Computed values

We ran GGA-PBEsol on a Cd-on-Ga substitution (Cd_Ga) in rhombohedral AlGaO3 (R-3) (1 out of 8) and found that its a-axis lattice constant is 4.924 angstrom, its c is 13.36 angstrom, its average distance from the dopant site to its 6 nearest neighbors is 2.196 angstrom and its ΔV_atom/V_atom is 2.366 %.
When a P-on-Se substitution (P_Se) (site 1 of 6) in monoclinic NbPdSe6Ta (Cm) (1 out of 30) is calculated with rVV10, the a-axis lattice constant is 12.66 angstrom, the cell parameter along the b axis is 3.417 angstrom, the c is 10.66 angstrom, the average distance from the dopant site to its 3 nearest neighbors is 2.544 angstrom and the ΔV_atom/V_atom is -0.141 %.
We ran r²SCAN on a F-on-O substitution (F_O) (site 4 of 5) in orthorhombic AlO6Pb2Ta (Pmm2) (8.33% F-doped) and found that its a-axis lattice constant is 4.042 angstrom, its cell parameter along the b axis is 7.774 angstrom, its c is 3.955 angstrom, its average distance from the dopant site to its 2 nearest neighbors is 2.127 angstrom and its ΔV_atom/V_atom is 1.416 %.
When orthorhombic AlCuNb2 (Pmmm) (biaxially strained by -0.5% in the (001) plane (tetragonal {100})) is calculated with GGA-PBEsol, the a-axis lattice constant is 2.795 angstrom, the cell parameter along the b axis is 4.000 angstrom and the c is 5.500 angstrom.